Relaxed structures from a DFT study of the ligand transfer F* + TiCl4 → Cl* + TiFCl3, which hands Cl to a top Al atom (originally bonded to 2 O and 2 F) on amorphous Al2O3 with 7.2 F per nm²

They can include metastable forms and reference structures, such as a clean host or a free molecule. Learned potentials proposed many of the starting structures, and made any amorphous part.

A slab (Al36Cl4F8H6O53Ti), relaxed in r2SCAN+rVV10 with the first 52 atoms held:
108
Lattice="10.3634 0 0 -0.0736 10.699 0 0 0 27.5" pbc="T T F"
H 0.559 4.656 6
H 9.607 0.713 6.199
H 5.632 10.403 6.731
O 0.467 5.129 6.829
O 9.748 10.666 6.761
H 9.216 6.821 7.071
O 5.081 10.394 7.52
H 5.85 3.325 7.611
H 1.074 0.032 7.696
O 8.667 6.339 7.703
O 9.895 2.857 7.856
O 7.309 9.059 7.923
O 7.394 1.112 8.008
O 5.21 2.731 8.013
O 2.407 3.369 8.13
Al 9.449 4.684 8.081
Al 1.776 5.05 8.104
O 2.843 6.349 8.106
Al 8.641 10.293 8.097
O 1.708 0.529 8.281
Al 1.059 2.227 8.485
Al 5.694 1.061 8.626
O 7.882 4.029 8.639
O 9.609 8.793 8.656
Al 8.473 2.212 8.85
Al 5.698 9.097 8.78
Al 8.071 7.672 8.858
O 3.776 9.044 9.201
Al 3.864 3.176 9.336
O 0.419 4.942 9.326
O 9.387 0.712 9.424
Al 3.141 7.388 9.432
O 4.031 1.361 9.509
O 6.329 7.542 9.528
Al 2.936 10.63 9.5
O 5.972 10.427 9.972
Al 6.879 4.149 10.114
O 0.801 2.328 10.245
O 5.134 4.168 10.174
Al 10.305 8.272 10.16
O 1.593 7.613 10.329
O 9.011 7.104 10.36
O 7.605 2.534 10.503
O 2.728 4.054 10.619
Al 0.226 0.58 10.739
O 4.096 6.629 10.674
Al 0.954 4.024 10.781
O 1.936 10.629 10.955
O 7.274 5.504 11.122
Al 5.875 6.843 11.183
O 9.971 9.604 11.252
Al 4.009 4.947 11.604
Al 5.906 10.117 11.645
Al 8.89 5.891 11.675
O 10.03 4.491 11.901
Al 1.989 7.335 12.04
Al 8.092 1.854 12.077
O 9.802 1.302 12.221
O 6.342 8.454 12.199
O 2.364 5.731 12.416
O 6.947 0.585 12.537
O 5.283 5.869 12.578
O 4.434 10.583 12.563
O 0.322 7.495 12.697
Al 2.589 10.461 12.694
Al 10.044 9.181 12.941
O 2.824 8.539 13.049
O 8.023 3.157 13.243
O 3.724 3.953 13.215
O 2.31 1.535 13.266
O 8.682 5.884 13.49
O 0.949 10.215 13.552
Al 0.533 1.243 13.669
Al 9.607 4.145 13.737
Al 5.532 0.529 13.922
Al 7.028 8.533 13.9
O 8.778 8.518 13.922
Al 2.406 4.952 14.035
Al 3.637 2.436 14.117
O 5.506 2.265 14.182
Al 5.165 5.89 14.29
Al 10.109 6.833 14.313
O 0.653 5.247 14.388
O 0.012 2.667 14.553
F 9.325 0.269 14.678
Al 6.972 3.139 14.702
O 6.465 7.106 14.747
Al 2.843 7.926 14.73
O 3.484 6.265 14.802
O 6.537 10.066 14.767
F 3.975 0.707 14.918
O 6.205 4.708 15.08
Al 7.69 5.781 15.076
F 1.128 7.746 15.171
F 2.695 3.452 15.288
O 8.582 4.238 15.405
Al 7.931 0.142 15.713
O 7.76 1.908 15.849
F 9.041 6.735 15.798
F 3.652 8.91 15.761
Al 9.378 2.77 16.046
F 10.244 1.409 16.897
F 10.14 3.613 17.435
Cl 8.177 9.73 17.455
Cl 2.584 0.851 17.769
Ti 1.038 2.302 18.273
Cl 2.289 4.016 18.811
Cl 0.101 1.642 20.101

A slab (Al36Cl4F8H6O53Ti), relaxed in r2SCAN+rVV10 with the first 52 atoms held:
108
Lattice="10.3634 0 0 -0.0736 10.699 0 0 0 27.5" pbc="T T F"
H 0.559 4.656 6
H 9.607 0.713 6.199
H 5.632 10.403 6.731
O 0.467 5.129 6.829
O 9.748 10.666 6.761
H 9.216 6.821 7.071
O 5.081 10.394 7.52
H 5.85 3.325 7.611
H 1.074 0.032 7.696
O 8.667 6.339 7.703
O 9.895 2.857 7.856
O 7.309 9.059 7.923
O 7.394 1.112 8.008
O 5.21 2.731 8.013
O 2.407 3.369 8.13
Al 9.449 4.684 8.081
Al 1.776 5.05 8.104
O 2.843 6.349 8.106
Al 8.641 10.293 8.097
O 1.708 0.529 8.281
Al 1.059 2.227 8.485
Al 5.694 1.061 8.626
O 7.882 4.029 8.639
O 9.609 8.793 8.656
Al 8.473 2.212 8.85
Al 5.698 9.097 8.78
Al 8.071 7.672 8.858
O 3.776 9.044 9.201
Al 3.864 3.176 9.336
O 0.419 4.942 9.326
O 9.387 0.712 9.424
Al 3.141 7.388 9.432
O 4.031 1.361 9.509
O 6.329 7.542 9.528
Al 2.936 10.63 9.5
O 5.972 10.427 9.972
Al 6.879 4.149 10.114
O 0.801 2.328 10.245
O 5.134 4.168 10.174
Al 10.305 8.272 10.16
O 1.593 7.613 10.329
O 9.011 7.104 10.36
O 7.605 2.534 10.503
O 2.728 4.054 10.619
Al 0.226 0.58 10.739
O 4.096 6.629 10.674
Al 0.954 4.024 10.781
O 1.936 10.629 10.955
O 7.274 5.504 11.122
Al 5.875 6.843 11.183
O 9.971 9.604 11.252
Al 4.009 4.947 11.604
Al 5.91 10.121 11.646
Al 8.883 5.896 11.702
O 10.037 4.498 11.909
Al 1.994 7.341 12.035
Al 8.095 1.86 12.082
O 9.797 1.278 12.246
O 6.326 8.452 12.194
O 2.38 5.748 12.425
O 6.956 0.583 12.542
O 5.288 5.867 12.571
O 4.437 10.579 12.569
O 0.327 7.505 12.711
Al 2.594 10.448 12.687
Al 10.045 9.184 12.935
O 2.832 8.547 13.036
O 2.329 1.523 13.247
O 8.041 3.176 13.246
O 3.719 3.936 13.167
O 8.716 5.892 13.535
O 0.941 10.219 13.559
Al 0.577 1.25 13.658
Al 9.619 4.16 13.763
Al 5.527 0.524 13.929
Al 7.022 8.542 13.888
O 8.747 8.649 13.908
Al 2.456 4.943 14.03
O 5.483 2.269 14.095
Al 3.643 2.436 14.086
Al 5.231 5.906 14.281
Al 10.191 6.782 14.309
O 0.707 5.212 14.387
O 0.004 2.638 14.539
Al 6.922 3.132 14.635
Al 2.907 7.913 14.706
O 3.543 6.254 14.793
O 6.504 7.114 14.751
O 6.52 10.06 14.775
F 3.985 0.736 14.945
F 9.491 0.276 15.147
O 6.24 4.696 15.052
F 1.206 7.718 15.159
F 2.742 3.463 15.263
Al 7.716 5.805 15.259
O 8.669 4.259 15.484
O 7.673 1.883 15.747
F 3.735 8.906 15.715
Al 7.879 0.111 15.777
F 9.172 6.818 15.773
Al 9.301 2.681 15.97
F 7.282 6.01 17.149
F 9.973 2.403 17.444
Cl 7.901 9.814 17.623
Cl 10.118 5.617 18.746
Ti 7.97 5.533 18.771
Cl 7.318 3.513 19.132
Cl 7.185 6.843 20.292
